Relaxed structures from a DFT study of interstitial Ni at the As core of the Frank partial of vacancy type in GaAs (F-43m)

They can include metastable forms and reference structures, such as a clean host or a free molecule. Learned potentials proposed many of the starting structures, and made any amorphous part.

The defect in the dipole's cell (As308Ga308Ni, charge +2), relaxed in r2SCAN:
617
Lattice="21.3215 -21.2769 -1.8854 20.0624 21.2769 1.9412 0 0 16.0337" pbc="T T T"
Ga 10.259 -3.675 -0.073
Ga 12.707 -0.914 -0.054
Ga 28.516 -7.595 0.042
Ga 7.853 -6.652 0.045
As 21.711 -5.31 0.045
As 28.5 -5.192 0.041
As 14.845 -4.948 0.047
Ga 24.01 -4.542 0.046
Ga 17.199 -4.345 0.04
As 7.893 -4.183 0.036
Ga 3.35 -2.963 0.031
As 24.113 -2.109 0.033
As 17.267 -1.925 0.038
Ga 29.546 -1.694 0.04
Ga 19.584 -1.174 0.037
Ga 26.375 -1.218 0.026
As 3.493 -0.477 0.041
As 19.103 -18.344 0.095
Ga 21.486 -17.579 0.098
As 21.566 -15.117 0.085
Ga 23.914 -14.333 0.087
Ga 16.941 -14.104 0.082
As 23.953 -11.871 0.069
As 16.997 -11.639 0.071
Ga 19.342 -10.952 0.071
Ga 26.266 -11.033 0.065
Ga 12.43 -10.407 0.076
As 26.278 -8.576 0.054
As 19.377 -8.502 0.057
As 12.445 -7.95 0.079
Ga 21.698 -7.756 0.058
As 33.07 -7.464 0.074
Ga 14.812 -7.388 0.055
Ga 35.275 -6.264 0.08
Ga 30.554 -3.884 0.051
As 35.281 -3.738 0.068
Ga 37.64 -2.852 0.068
As 37.711 -0.357 0.056
As 12.849 1.411 0.504
As 18.301 -5.191 2.048
As 11.323 -4.477 2.042
Ga 20.615 -4.456 2.048
Ga 27.406 -4.385 2.048
As 4.5 -3.832 2.037
As 20.702 -2.019 2.036
As 27.732 -1.955 2.041
Ga 23.01 -1.246 2.038
Ga 16.12 -1.076 2.017
As 34.07 -0.305 2.048
Ga 4.795 0.318 2.021
Ga 31.881 0.993 2.033
As 23.005 1.181 2.027
As 16.33 1.314 1.963
Ga 25.312 1.957 2.027
Ga 18.591 2.106 2.001
As 4.953 2.817 2.003
As 32.158 3.475 2.023
Ga 7.345 3.617 2.038
Ga 34.542 4.03 2.028
As 25.311 4.364 2.017
As 18.542 4.532 2.008
Ga 27.656 4.929 2.017
Ga 20.835 5.312 2.008
As 7.326 6.168 1.963
As 34.648 6.517 2.016
Ga 9.491 7.434 1.969
As 27.729 7.363 2.005
As 14.037 7.613 2.006
As 20.849 7.747 1.996
Ga 30.107 7.865 2.01
Ga 23.165 8.483 1.998
Ga 16.298 8.553 2.011
As 9.561 9.939 1.951
As 30.124 10.323 2
As 23.185 10.924 1.989
As 16.29 11.003 1.982
Ga 11.678 11.315 1.983
Ga 25.525 11.6 1.992
Ga 18.6 11.855 1.984
As 25.553 14.046 1.98
As 18.629 14.313 1.97
Ga 20.97 15.099 1.975
As 21.041 17.56 1.965
As 22.671 -18.404 2.106
Ga 17.935 -17.492 2.099
As 25.104 -15.138 2.088
As 18.055 -15.014 2.087
Ga 20.412 -14.278 2.091
Ga 27.443 -14.28 2.085
As 20.473 -11.815 2.076
As 27.465 -11.78 2.07
As 13.545 -11.337 2.07
Ga 22.806 -11.044 2.076
Ga 15.898 -10.721 2.073
Ga 29.676 -10.615 2.05
As 22.837 -8.586 2.063
As 15.923 -8.268 2.065
As 29.752 -8.151 2.051
Ga 25.145 -7.764 2.061
As 8.959 -7.563 2.054
Ga 18.272 -7.629 2.061
Ga 11.31 -6.97 2.054
Ga 31.884 -6.781 2.071
As 25.149 -5.314 2.051
As 31.885 -4.265 2.058
Ga 13.729 -4.122 2.072
Ga 6.887 -3.168 2.056
Ga 34.059 -2.929 2.062
As 13.721 -1.699 2.05
As 7.161 -0.65 2.064
Ga 38.95 0.454 2.057
Ga 14.017 5.203 2.056
As 11.869 3.933 2.3
As 12.79 1.675 2.956
Ga 15.098 2.144 3.854
As 12.448 -7.935 4.036
Ga 17.199 -4.326 4.046
Ga 3.347 -2.951 4.032
As 24.111 -2.112 4.047
As 17.258 -1.905 4.017
Ga 29.54 -1.696 4.024
Ga 19.576 -1.165 4.024
Ga 12.623 -0.691 4.043
As 3.496 -0.466 4.006
Ga 1.155 0.4 4
As 30.545 0.494 4.042
Ga 35.363 0.515 4.043
As 26.411 1.155 4.041
As 19.577 1.266 4.05
Ga 21.878 2.024 4.028
As 35.617 3.046 4.036
Ga 3.734 3.664 3.998
As 28.742 4.119 4.04
As 21.925 4.456 4.017
Ga 31.129 4.48 4.039
Ga 24.232 5.198 4.033
Ga 17.453 5.356 4.022
As 10.65 6.846 4.022
As 31.212 6.938 4.019
Ga 33.576 7.479 4.023
As 24.28 7.627 4.001
As 17.453 7.782 4.006
Ga 12.804 8.173 4.012
Ga 26.619 8.279 3.988
Ga 19.749 8.593 4.006
As 12.862 10.645 3.987
As 26.644 10.714 3.99
As 19.75 11.038 3.989
Ga 29.019 11.251 4.002
Ga 15.1 11.744 3.984
Ga 22.077 11.801 3.991
As 15.137 14.23 3.97
As 22.119 14.256 3.981
Ga 24.471 14.971 3.986
Ga 17.457 15.12 3.972
As 17.498 17.591 3.96
Ga 19.867 18.396 3.964
As 19.967 20.874 3.953
As 19.103 -18.344 4.107
Ga 21.485 -17.58 4.113
As 21.573 -15.118 4.097
Ga 23.924 -14.337 4.1
Ga 16.942 -14.11 4.088
As 23.957 -11.874 4.083
As 16.999 -11.644 4.074
Ga 19.344 -10.954 4.078
Ga 26.27 -11.035 4.081
Ga 12.437 -10.394 4.058
As 26.281 -8.578 4.069
As 19.38 -8.503 4.065
Ga 21.702 -7.757 4.066
Ga 28.517 -7.592 4.065
Ga 14.814 -7.38 4.073
As 33.067 -7.449 4.079
Ga 7.867 -6.631 4.062
Ga 35.272 -6.257 4.08
As 21.713 -5.312 4.053
As 28.502 -5.189 4.056
As 14.847 -4.937 4.077
Ga 24.014 -4.545 4.055
As 7.91 -4.15 4.069
Ga 30.555 -3.884 4.063
As 35.279 -3.733 4.066
Ga 10.275 -3.616 4.139
Ga 37.638 -2.85 4.074
Ga 26.374 -1.224 4.052
As 37.71 -0.355 4.06
Ga 8.279 0.26 4.144
As 8.518 2.86 4.083
As 15.184 4.525 4.052
Ga 10.634 4.347 4.349
As 10.327 -1.157 4.786
Ga 28.626 1.828 4.797
Ga 13.734 -3.976 6.047
As 4.477 -3.83 6.04
As 20.669 -2.024 6.041
As 13.845 -1.503 6.036
Ga 22.983 -1.255 6.044
Ga 16.211 -1.024 6.025
Ga 4.657 0.363 6.034
Ga 31.941 0.871 6.044
As 22.956 1.171 6.031
As 16.042 1.374 6.014
Ga 25.234 1.918 6.031
Ga 18.387 2.117 6.022
As 4.899 2.848 6.024
As 32.156 3.411 6.032
Ga 34.529 4.019 6.039
As 25.347 4.347 6.022
As 18.535 4.537 6.035
Ga 27.678 5.063 6.021
Ga 20.833 5.3 6.024
As 7.292 6.234 5.997
As 34.648 6.508 6.03
As 14.005 7.512 5.999
As 27.715 7.461 6.013
Ga 9.427 7.58 5.962
As 20.876 7.74 5.999
Ga 30.111 7.884 6.017
Ga 16.259 8.518 5.999
Ga 23.185 8.49 6.004
As 9.515 10.044 5.964
As 30.133 10.339 6.008
As 23.195 10.932 5.995
As 16.279 10.977 5.986
Ga 11.671 11.339 5.976
Ga 25.54 11.595 6
Ga 18.591 11.845 5.989
As 25.569 14.051 5.992
As 18.625 14.306 5.977
Ga 20.968 15.099 5.981
As 21.04 17.561 5.969
As 22.667 -18.403 6.13
Ga 17.936 -17.491 6.11
As 25.099 -15.137 6.12
As 18.058 -15.013 6.096
Ga 20.416 -14.279 6.1
Ga 27.433 -14.274 6.125
As 20.474 -11.816 6.084
As 27.459 -11.774 6.101
As 13.536 -11.316 6.075
Ga 22.806 -11.044 6.086
Ga 15.897 -10.736 6.076
Ga 29.666 -10.6 6.095
As 22.839 -8.586 6.072
As 15.927 -8.289 6.062
As 29.749 -8.14 6.085
Ga 25.146 -7.764 6.073
As 8.977 -7.567 6.06
Ga 18.27 -7.629 6.064
Ga 11.359 -7.078 6.061
Ga 31.882 -6.772 6.081
As 25.152 -5.314 6.061
As 18.295 -5.192 6.051
As 11.406 -4.638 6.052
Ga 20.609 -4.459 6.053
Ga 27.409 -4.383 6.063
As 31.885 -4.255 6.073
Ga 6.84 -3.125 6.052
Ga 34.074 -2.943 6.072
As 27.753 -1.956 6.051
As 6.937 -0.57 6.057
As 34.132 -0.335 6.058
Ga 38.958 0.453 6.066
Ga 7.278 3.687 6.057
Ga 13.896 5.075 6.057
As 12.006 3.524 6.168
As 10.378 -1.156 7.318
Ga 28.625 1.832 7.269
As 10.65 6.924 7.923
Ga 14.812 -7.385 8.047
As 14.843 -4.945 8.023
Ga 17.192 -4.326 8.049
As 7.913 -4.153 8.032
Ga 10.272 -3.597 7.956
Ga 3.351 -2.949 8.047
As 24.114 -2.109 8.046
As 17.245 -1.904 8.05
Ga 19.565 -1.167 8.05
Ga 26.376 -1.22 8.042
Ga 12.716 -0.613 8.049
Ga 8.329 0.258 7.95
Ga 1.154 0.401 8.041
As 30.54 0.501 8.043
As 26.412 1.159 8.024
As 19.571 1.263 7.999
Ga 21.873 2.023 8.028
As 8.573 2.872 8.024
As 35.618 3.043 8.045
Ga 3.726 3.665 8.031
As 28.741 4.127 8.009
Ga 10.732 4.404 8.049
As 21.931 4.455 8.029
Ga 31.13 4.48 8.019
Ga 24.236 5.198 8.01
Ga 17.419 5.35 8.04
As 31.212 6.94 8.02
Ga 33.572 7.493 8.026
As 24.278 7.628 8.015
As 17.474 7.779 7.982
Ga 12.81 8.207 7.975
Ga 26.619 8.278 8.034
Ga 19.764 8.591 7.991
As 12.867 10.668 7.973
As 26.643 10.713 8.014
As 19.755 11.037 7.991
Ga 29.016 11.251 8.011
Ga 15.107 11.759 7.98
Ga 22.08 11.802 7.996
As 15.139 14.244 7.971
As 22.117 14.257 7.986
Ga 24.467 14.973 7.989
Ga 17.461 15.129 7.977
As 17.502 17.6 7.966
Ga 19.875 18.404 7.972
As 19.992 20.882 7.961
As 19.101 -18.343 8.121
Ga 21.484 -17.578 8.131
As 21.569 -15.116 8.113
Ga 23.919 -14.332 8.12
Ga 16.943 -14.107 8.097
As 23.95 -11.87 8.099
As 17 -11.643 8.083
Ga 19.344 -10.952 8.085
Ga 26.26 -11.027 8.1
Ga 12.431 -10.402 8.087
As 26.278 -8.572 8.087
As 19.38 -8.502 8.069
As 12.445 -7.942 8.088
Ga 21.701 -7.756 8.072
Ga 28.514 -7.585 8.093
As 33.068 -7.451 8.083
Ga 7.864 -6.629 8.053
Ga 35.275 -6.258 8.089
As 21.713 -5.31 8.058
As 28.498 -5.185 8.077
Ga 24.013 -4.543 8.062
Ga 30.553 -3.881 8.08
As 35.28 -3.733 8.082
Ga 37.64 -2.85 8.083
Ga 29.544 -1.692 8.067
As 3.495 -0.464 8.059
As 37.712 -0.355 8.073
Ga 35.364 0.514 8.07
Ga 14.971 2.093 8.147
As 15.156 4.491 8.054
As 12.618 1.704 8.833
Ga 9.45 7.534 9.934
As 14.141 7.649 9.931
As 11.323 -4.486 10.05
Ga 13.735 -4.147 10.042
As 4.502 -3.831 10.048
Ga 6.889 -3.166 10.039
As 20.7 -2.02 10.041
As 13.724 -1.754 10.013
Ga 23.007 -1.245 10.048
As 7.168 -0.649 10.014
Ga 4.804 0.322 10.037
As 23.006 1.181 10.029
As 16.283 1.308 10.022
Ga 25.312 1.959 10.035
Ga 18.549 2.1 10.03
As 4.957 2.822 10.031
As 32.158 3.476 10.04
Ga 7.352 3.617 10.021
Ga 34.542 4.029 10.045
As 25.312 4.366 10.032
As 18.544 4.528 10.037
Ga 27.657 4.931 10.033
Ga 20.836 5.311 10.031
As 7.329 6.185 10.015
As 34.65 6.516 10.031
As 27.728 7.365 10.023
As 20.856 7.748 10.012
Ga 30.108 7.865 10.026
Ga 23.17 8.487 10.015
Ga 16.37 8.595 9.975
As 9.535 10.004 9.987
As 30.126 10.323 10.015
As 23.192 10.93 10.003
As 16.312 11.032 9.984
Ga 11.679 11.336 9.97
Ga 25.531 11.611 10.006
Ga 18.618 11.874 9.992
As 25.564 14.06 9.995
As 18.639 14.327 9.983
Ga 20.979 15.11 9.989
As 21.045 17.569 9.98
As 22.689 -18.405 10.134
Ga 17.931 -17.492 10.12
As 25.119 -15.146 10.124
As 18.052 -15.013 10.106
Ga 20.408 -14.277 10.11
Ga 27.459 -14.284 10.122
As 20.468 -11.814 10.095
As 27.461 -11.785 10.108
As 13.545 -11.337 10.081
Ga 22.799 -11.04 10.098
Ga 15.898 -10.724 10.08
Ga 29.671 -10.631 10.104
As 22.832 -8.583 10.083
As 15.923 -8.273 10.061
As 29.76 -8.165 10.097
Ga 25.138 -7.758 10.085
As 8.956 -7.568 10.062
Ga 18.27 -7.629 10.068
Ga 11.306 -6.972 10.063
Ga 31.89 -6.785 10.091
As 25.145 -5.309 10.072
As 18.299 -5.192 10.051
Ga 20.613 -4.456 10.058
Ga 27.401 -4.375 10.076
As 31.889 -4.271 10.082
Ga 34.06 -2.931 10.081
As 27.731 -1.948 10.064
Ga 16.096 -1.086 10.051
As 34.071 -0.307 10.065
Ga 38.949 0.455 10.076
Ga 31.882 0.993 10.051
Ga 14.046 5.252 10.058
As 11.649 4.704 10.379
As 12.796 1.447 11.325
As 10.963 6.729 11.699
Ga 15.085 2.13 11.945
Ga 12.913 8.268 11.888
As 12.447 -7.949 12.043
Ga 3.35 -2.959 12.045
As 17.273 -1.929 12.023
Ga 29.547 -1.696 12.048
Ga 19.585 -1.177 12.037
As 3.498 -0.474 12.017
Ga 1.159 0.4 12.018
As 19.605 1.254 12.044
Ga 21.897 2.022 12.034
As 8.555 2.587 12.017
Ga 11.035 3.005 12.016
Ga 3.764 3.653 12.034
As 21.932 4.455 12.036
Ga 17.447 5.359 12.042
As 31.212 6.938 12.036
Ga 33.575 7.479 12.036
As 24.274 7.628 12.022
As 17.449 7.79 12.01
Ga 26.615 8.279 12.006
Ga 19.748 8.593 12.019
As 12.889 10.704 11.973
As 26.641 10.713 12.005
As 19.753 11.04 12.002
Ga 29.016 11.248 12.014
Ga 15.129 11.776 11.987
Ga 22.079 11.802 12.005
As 15.148 14.252 11.979
As 22.121 14.257 11.995
Ga 24.473 14.971 12.001
Ga 17.468 15.132 11.985
As 17.503 17.6 11.975
Ga 19.871 18.402 11.981
As 19.968 20.878 11.972
As 19.104 -18.345 12.125
Ga 21.488 -17.584 12.13
As 21.569 -15.12 12.114
Ga 23.919 -14.338 12.116
Ga 16.936 -14.105 12.105
As 23.95 -11.874 12.103
As 16.992 -11.638 12.092
Ga 19.337 -10.951 12.094
Ga 26.261 -11.032 12.105
Ga 12.434 -10.402 12.07
As 26.277 -8.575 12.09
As 19.373 -8.501 12.079
Ga 21.693 -7.754 12.082
Ga 28.515 -7.592 12.092
As 33.075 -7.47 12.091
Ga 14.818 -7.407 12.075
Ga 7.854 -6.653 12.068
Ga 35.278 -6.262 12.096
As 21.706 -5.309 12.068
As 28.499 -5.19 12.08
As 14.856 -4.979 12.054
Ga 24.006 -4.54 12.072
Ga 17.202 -4.348 12.057
As 7.896 -4.183 12.061
Ga 30.555 -3.885 12.084
As 35.281 -3.737 12.083
Ga 37.64 -2.85 12.091
As 24.108 -2.107 12.061
Ga 26.37 -1.217 12.068
Ga 12.691 -0.852 12.053
As 37.709 -0.355 12.078
Ga 8.233 0.086 12.14
As 30.545 0.496 12.059
Ga 35.361 0.514 12.062
As 26.413 1.16 12.052
As 35.614 3.045 12.055
As 28.742 4.121 12.057
As 15.17 4.522 12.06
Ga 31.13 4.48 12.056
Ga 24.237 5.199 12.051
Ga 10.265 -3.675 12.156
As 10.345 -1.253 12.787
Ga 28.627 1.83 12.813
Ni 11.448 6.282 13.906
As 13.899 -1.667 14.013
Ga 16.239 -1.076 14.042
Ga 4.66 0.333 14.047
As 22.968 1.169 14.041
As 16.149 1.33 13.996
Ga 25.243 1.92 14.046
Ga 18.468 2.107 14.025
As 4.994 2.817 14.032
As 32.155 3.412 14.049
Ga 7.449 3.573 14.04
As 25.35 4.348 14.04
As 18.539 4.532 14.046
Ga 27.68 5.064 14.038
Ga 13.945 5.166 14.045
Ga 20.837 5.301 14.04
As 7.34 6.144 14.018
As 34.644 6.51 14.046
As 27.712 7.461 14.029
As 13.996 7.617 13.997
As 20.855 7.74 14.025
Ga 30.108 7.883 14.033
Ga 23.17 8.485 14.025
Ga 16.285 8.559 14.007
As 9.57 9.904 13.954
As 30.129 10.336 14.023
As 23.185 10.924 14.013
As 16.292 11.01 13.999
Ga 11.689 11.307 13.985
Ga 25.53 11.582 14.016
Ga 18.604 11.858 14.003
As 25.556 14.034 14.007
As 18.631 14.316 13.993
Ga 20.972 15.1 13.995
As 21.042 17.561 13.984
As 22.687 -18.409 14.134
Ga 17.932 -17.49 14.124
As 25.101 -15.152 14.122
As 18.052 -15.01 14.112
Ga 20.408 -14.276 14.113
Ga 27.436 -14.301 14.122
As 20.467 -11.813 14.1
As 27.471 -11.798 14.099
As 13.533 -11.316 14.092
Ga 22.798 -11.04 14.101
Ga 15.893 -10.731 14.098
Ga 29.703 -10.667 14.086
As 22.831 -8.582 14.087
As 15.92 -8.285 14.087
As 29.769 -8.192 14.083
Ga 25.137 -7.757 14.087
As 8.965 -7.58 14.076
Ga 18.266 -7.636 14.084
Ga 11.353 -7.119 14.076
Ga 31.893 -6.795 14.095
As 25.146 -5.308 14.076
As 18.294 -5.201 14.069
As 11.411 -4.696 14.062
Ga 20.607 -4.463 14.072
Ga 27.401 -4.373 14.076
As 31.892 -4.276 14.086
Ga 13.76 -4.095 14.052
As 4.453 -3.867 14.057
Ga 6.819 -3.215 14.062
Ga 34.075 -2.951 14.089
As 20.675 -2.03 14.057
As 27.748 -1.947 14.067
Ga 22.987 -1.256 14.062
As 6.899 -0.697 14.057
As 34.13 -0.339 14.075
Ga 38.958 0.451 14.083
Ga 31.941 0.872 14.061
Ga 34.526 4.021 14.056
As 11.702 4.051 14.096
Ga 9.451 7.429 14.222
As 10.342 -1.262 15.31
Ga 28.624 1.832 15.286
Ga 8.235 0.083 15.973
As 26.41 1.16 16.046
As 19.612 1.255 16.015
Ga 21.904 2.021 16.045
Ga 3.761 3.648 16.021
As 28.74 4.126 16.026
As 21.935 4.454 16.044
Ga 31.129 4.481 16.037
Ga 24.239 5.197 16.027
Ga 17.422 5.36 16.041
As 31.21 6.94 16.037
Ga 33.57 7.494 16.044
As 24.273 7.625 16.032
As 17.427 7.786 16.024
Ga 12.84 8.305 16.046
Ga 19.732 8.586 16.021
As 12.893 10.734 16.005
As 26.635 10.705 16.031
As 19.74 11.03 16.012
Ga 29.007 11.242 16.028
Ga 15.135 11.786 16.005
Ga 22.068 11.788 16.016
As 22.101 14.24 16.004
As 15.15 14.261 15.993
Ga 24.449 14.944 16.006
Ga 17.471 15.136 15.996
As 17.507 17.604 15.985
Ga 19.879 18.404 15.989
As 19.993 20.88 15.977
Ga 1.155 0.396 16.055
As 30.539 0.5 16.059
Ga 35.363 0.513 16.085
Ga 15.148 2.129 16.05
As 8.539 2.589 16.09
As 35.616 3.043 16.06
As 15.136 4.523 16.054
As 10.952 6.769 16.141
Ga 26.614 8.273 16.051
Ga 10.997 3.07 16.192
